Ge1 S3 Sb4 Sn1 Te5 (space group Pm) by rev-vdW-DF2 -> mean nearest-neighbor distance d_NN(Ge) 2.568 angstrom, mean nearest-neighbor distance d_NN(Sn) 2.676 angstrom
Co3 Ge1 Mo3 Si2 Sn1 (space group Pm) by r2SCAN -> mean nearest-neighbor distance d_NN(Ge) 2.253 angstrom, mean nearest-neighbor distance d_NN(Sn) 2.441 angstrom
TiGeAs2O (space group P21) by PBE -> mean nearest-neighbor distance d_NN(Ge) 1.891 angstrom, mean nearest-neighbor distance d_NN(Ti) 1.760 angstrom